Calculated properties

With r²SCAN+rVV10, we obtain for an isolated slab with 8 metal-atom layers built from bulk ferroelectric Pca21 HfO2 in the (101) orientation (polar axis c, with 5 H2O taken up on each face per 36 Å² cell) (remark: not checked against measurements; includes the effect of the field from its faces' net charge; it may have no barrier to the lower form; only metastable) a half the slab's total excess 2D stress along the 5.01 Å lattice vector (tensile positive) of -2.02 N/m, an excess stress per surface transverse to the 5.01 Å cell edge (positive values tensile) of -1.09 N/m and an unsigned excess shear stress τ per film face along the cell's 5.01 Å side of 0.62 N/m.